Formula & Space group & Method & Lattice constant a [Å] & Lattice constant c [Å] \\
\hline
SnSi$_5$C$_6$ & R3, rhombohedral & DFT (PBEsol) & 5.471 & 15.55 \\